Computed values

formula & case & functional & remark & segregation energy from a substitutional site in bulk CuAl2 (negative if bound) [eV] \\
\hline
Cu substituting for Al at the metastable Σ5 (310)[001] symmetric tilt grain boundary in θ-CuAl2 & in place of an aluminum atom 0.4 Å from the boundary plane, one antisite atom per 0.91 nm² & r2SCAN & not checked against measurements & -0.39 \\